Computed values

DFT-HSE06 gives Ge4STe3 in R3m (remark: doubtful: it includes the strain energy of another functional's geometry) an energy of mixing from GeTe and GeS in the R3m structure of 11.85 meV/atom.

r2SCAN+D3(BJ) predicts that a sheet of ZrNCl in R-3m (1 layer) has a mean electron effective mass of 0.54 m_e.

DFT-PBE predicts that the (11-20) facet of SSeTeZn3 in P3m1 (thickness t = 6.1 Å) has a computed smallest direct gap of 1.913 eV.

DFT (LDA) predicts that a freestanding sheet of Bi2STe2 in R3m (2 monolayers) has a cleavage energy of 0.4 J/m2.